The reaction [C5H7O2]* + HfCl4 → Cl* + [C5H7O2]HfCl3 at a full inhibitor layer of acetylacetone (enol) (bound by Hacac + NH2* → C5H7O2* + NH3; 3.4 per nm²), less one molecule per cell, on amorphous Si3N4, surface groups: 4.3 NH2/nm² + 4.3 NH/nm² (simulation cell cross-section 1.16 nm²) was studied in HSE06-D3(BJ)//r2SCAN+rVV10 (remark: not checked against measurements; an unconfirmed saddle; its edge-sharing tetrahedra may be unusually reactive; one patch of a glass that a learned potential made; the slab has a lower form), where its transition-state energy referenced to the reactants at infinite separation equals 0.58 eV and its activation energy from the adsorbed state equals 2.11 eV.
Within ωB97M-V//ωB97X-D3(BJ), the O⁻ + V channel in DEA to gaseous VO (remark: not checked against measurements; unsure, as CCSD(T) disagrees; a ground state's spin is unsure) is found to have a thermodynamic energy threshold E_thr at 0 K of 4.58 eV.
A top Sn atom (originally bonded to 6 F) carrying 2 PMe3 on (001) surface of SnF4 (1.65 nm^2 surface supercell) was studied in r2SCAN+rVV10 (remark: a state may be metastable), where its Bader charge of the Sn atom equals 2.21 e, its total Bader charge on the ligands equals 1.00 e, its Δz(Sn), outward positive equals 2.28 Å, its shortest bond length between the Sn atom and the surface equals 2.11 Å and its CN of Sn to the surface (remaining bonds, excluding ligands) equals 2.
The etch step (*Ge)GeF3 + HF(g) + HF(g) → *GeH + GeF4(g) + HF(g) (HF breaking the last Ge-Ge back bond, with a second HF as the proton's relay; once the site has reacted with 2 HF) on H-terminated Ge(100)-(2×1) (one H per dimer atom) (supercell cross-section 1.28 nm²) was studied in HSE06-D3(BJ)//r2SCAN+rVV10 with a ωB97M-V cluster correction (remark: not checked against measurements), where its simultaneous adsorption energy of both reactant molecules (below zero when bound) equals -0.70 eV.